DFT results

With r²SCAN + T-matrix, we obtain for a Co interstitial defect (Co_i) in 4H-silicon carbide (4H polytype, charge +1, 2 unpaired electrons) (remark: not checked against measurements; the defect's scattering is probably a little low; a charged defect's resonance can depend on the cell's size; leaves out scattering by the defect's spin or reorientation) a lowest resonance frequency of phonon scattering from scattering phase shifts, sharp and broad resonances alike of 4.9 THz.